First-principles data

Within PET-OMat-S (machine-learned potential), Ti2CrN3 (Immm) (remark: without LO-TO splitting) is found to have a highest Γ-point phonon frequency of 582 cm⁻¹.
A neutral O vacancy (next to 1 Ir and 2 Mo) in IrMoO5 (Amm2) (28-atom cell, from the pure elements) was studied in r²SCAN (remark: doubtful: it includes the strain energy of another functional's geometry), where its formation energy equals 3.52 eV.
Within GGA-PBE, TiCoNiAl (P4mm) is found to have a DOS near EF (about ±0.4 eV) of 0.808 states/eV per atom, a spin polarization near EF of 4.27 % and a largest local magnetic moment (spin contribution) of 0.688 Bohr magnetons.
The (11-20) surface of NiPt (R-3m) (4.0 Å film) was studied in GGA-PBEsol, where its net spin moment equals 0.68 μB per atom.
ordered HgS0.5Se0.5 (P63mc, No. 186) was studied in HSE, where its calculated energy band gap equals 0.00 eV.
InY3P2N2 (P4/mmm, No. 123) was studied in GGA-PBEsol, where its V/N equals 18.2 Å^3/atom.
Within PET-MAD-S 1.6 (machine-learned potential), the (11-20) surface of Au3AgIn (P3m1) (9.2 Å film) is found to have a specific surface energy of 0.74 J/m^2.
Within GGA-PBEsol, ordered Na0.5Li1.5S3 (Cm, No. 8) (remark: doubtful: the cell and its end members may not have kept one structure) is found to have a mixing enthalpy with respect to Cmc21 Na2S3 and Cmc21 Li2S3 of 3.722 meV atom⁻¹.